Computed values

HSE06 gives an O vacancy with added 2 H near the interface of Al2O3 on GaN(0001) (4.8 Å into the amorphous Al2O3 from interface 1, the Ga face, (0001), of GaN against Al2O3) (remark: one site in one model; a lower state of another sort isn't counted; a lower structure may be missing; includes a wider rearrangement of the stack; not checked against measurements) a binding energy (positive if bound) relative to 2 separate atoms of interstitial H 5.1 Å into the amorphous Al2O3 (Fermi level at mid-gap of GaN) of -0.89 eV.